Calculated properties

hawleyite (cadmium sulphide), under biaxial strain of +0.75% in the (110) plane by PBE -> m_e* 0.12 mₑ; vs measured: unstrained CdS (wurtzite, P63mc): electron mass 0.205 m_e (single crystal, exciton magneto-absorption)
BiNbO6Pb2 (Amm2, no. 38), uniaxial strain ε = -1% along [001] by PBE (remark: doubtful: the k-points may have missed a band edge, or a crossing of bands) -> m_e* 0.85 mₑ
ordered Hf0.75Zr0.25O2 (P-42m, no. 111), under biaxial strain of +1% in the (001) plane by PBEsol -> m_e* 0.82 mₑ
TiSnS4 (P3m1) by r2SCAN+D3(BJ) -> m_e* 0.89 mₑ
ZnSiO3 (zinc metasilicate) (Imm2, no. 44), Imm2 starting structure by PBEsol -> m_e* 0.33 mₑ
GeHfO6Sr2 (Fm-3m, no. 225) by r2SCAN (remark: doubtful) -> m_e* 0.89 mₑ
Mg3Cd4S2Se5 (R3m) by PBE -> m_e* 0.13 mₑ
Al2O3 (aluminum oxide) (Pnnm, no. 58), at 8 GPa by r2SCAN -> m_e* 0.40 mₑ
ordered Sn0.25Si0.75C (P-43m, no. 215) by PBE -> m_e* 0.56 mₑ
ordered Sn0.2Si0.8C (R3m, no. 160) by mBJ -> m_e* 0.40 mₑ
O8Pb5Zn3 (Imm2, no. 44) by PBEsol -> m_e* 0.51 mₑ
ordered SnS0.25Se0.75 (Pm, no. 6), +2% strain along [001], no Poisson relaxation by rev-vdW-DF2 (remark: doubtful) -> m_e* 0.17 mₑ
Cl8Li6Zn (Fm-3m, no. 225) by PBEsol -> m_e* 0.48 mₑ
MgO8Sc4Zn (F-43m, no. 216) by PBE+U -> m_e* 0.56 mₑ
MoSeTe (P-6m2) by LDA (remark: doubtful) -> m_e* 0.46 mₑ
Ba2O6ScTa (Amm2, no. 38), +1% strain along [010], no Poisson relaxation by PBE -> m_e* 0.82 mₑ
Sr2PbTiO6 (P4mm) by rSCAN -> m_e* 0.31 mₑ
ordered Mg0.5Zn0.5O (Cm, no. 8), under biaxial strain of -1% in the (100) plane by r2SCAN -> m_e* 0.30 mₑ
AlAs3In2 (Pm, no. 6), uniaxial strain ε = -1.2% along [100] by PBE -> m_e* 0.03 mₑ
InGaAl2O6 (Cm), +4.5% biaxial strain in the (010) plane, other dimensions held by PBE -> m_e* 0.28 mₑ
BiKO6Sn2 (Amm2, no. 38) by PBEsol -> m_e* 0.32 mₑ
ordered Sc0.8In0.2N (R-3m, no. 166), under +3.38% shear between [0001] and [1-100] by PBEsol -> m_e* 0.39 mₑ
cubic potassium tetrahydroborate (F-43m, no. 216), uniaxial strain ε = -1% along [110] by PBE (remark: doubtful) -> m_e* 0.69 mₑ
CdZn4Se5 (I-4m2) by PBE+D3 -> m_e* 0.08 mₑ